Calculated properties

tetragonal Ta2FeRu5B2 (P4/mbm)
functional: r2SCAN meta-GGA
n(B 2p) per atom summed over filled states: 2.5
occupied B 2p band centre relative to E_F: -4.69 eV

orthorhombic MgNi2O3(O2) (Cmcm)
functional: r²SCAN+U
n(Ni 3d) per atom summed over filled states: 8.1
occupied Ni 3d band centre relative to E_F: -3.83 eV
n(O 2p) per atom summed over filled states: 4.8
occupied O 2p band centre relative to E_F: -4.18 eV

monoclinic In2Sn2S5 (C2/m)
functional: r²SCAN+rVV10
n(In 5s) per atom summed over filled states: 0.9
occupied In 5s band centre relative to the VBM: -7.58 eV
n(In 5p) per atom summed over filled states: 1.5
n(Sn 5s) per atom summed over filled states: 1.7
occupied Sn 5s band centre relative to the VBM: -6.13 eV
n(Sn 5p) per atom summed over filled states: 1.8

fergusonite lutetium niobate (C2/c)
functional: r2SCAN meta-GGA
n(O 2p) per atom summed over filled states: 4.9
occupied O 2p band centre relative to the VBM: -2.27 eV

Nb2Fe3Ir (P63/mmc)
functional: r2SCAN meta-GGA
n(Nb 4d) per atom summed over filled states: 4.3
occupied Nb 4d band centre relative to E_F: -2.43 eV
n(Fe 3d) per atom summed over filled states: 6.7
occupied Fe 3d band centre relative to E_F: -2.98 eV
n(Ir 5d) per atom summed over filled states: 7.9
occupied Ir 5d band centre relative to E_F: -3.93 eV

orthorhombic Ca2Zn3Ga5 (Ibam)
functional: r2SCAN meta-GGA
n(Zn 3d) per atom summed over filled states: 9.9
occupied Zn 3d band centre relative to E_F: -7.64 eV
n(Ga 4s) per atom summed over filled states: 1.3
occupied Ga 4s band centre relative to E_F: -6.48 eV
n(Ga 4p) per atom summed over filled states: 2.8
occupied Ga 4p band centre relative to E_F: -3.05 eV

hexagonal RhAuZn (P6_3/mmc)
functional: r2SCAN meta-GGA
n(Rh 4d) per atom summed over filled states: 8.8
occupied Rh 4d band centre relative to E_F: -1.79 eV
n(Au 5d) per atom summed over filled states: 9.7
occupied Au 5d band centre relative to E_F: -4.57 eV
n(Zn 3d) per atom summed over filled states: 10
occupied Zn 3d band centre relative to E_F: -7.08 eV

C14H11ClN4O2S (P-1)
functional: r²SCAN+rVV10
n(C 2p) per atom summed over filled states: 2.7
occupied C 2p band centre relative to the VBM: -5.25 eV
n(H 1s) per atom summed over filled states: 0.6
occupied H 1s band centre relative to the VBM: -6.49 eV
n(O 2p) per atom summed over filled states: 4.8
occupied O 2p band centre relative to the VBM: -4.24 eV